Simulation summary

formula & theory & remark & distance to the closest Co atom at the energetically most favorable site [Å] & height above the topmost atom of the clean surface at the most stable adsorption site [Å] & net Bader charge at the lowest-energy adsorption site [e] & size of the adatom's Hirshfeld spin moment at its lowest-energy binding site [Bohr magnetons] \\
\hline
Mo/Co(2 ML)/Rh(111) (single adatom, pseudomorphic film) & DFT (PBEsol) & it's partly embedded in the top layer; functionals disagree on its spin; the added element's arrangement is assumed & 2.21 & 0.83 & 0.46 & 0.78 \\